With r2SCAN+rVV10, we obtain for the band of the torsion of OH bonded to Si (one mode per cell) at the reacting site before the step O-Hf(OMe)3* + H2S → O-Hf(OMe)2(SH)* + MeOH (earlier: Hf(OMe)4 monomer binds at O-H and loses OMe as MeOH) on α-cristobalite SiO2(101) surface with 4.9 single silanol groups per nm² (1.6 nm² per periodic cell) (remark: such values missed their lab check in r2SCAN+rVV10) a harmonic vibrational frequency of 776 cm^-1 and a harmonic frequency ω of the deuterated analog (D for H) of 554 cm^-1.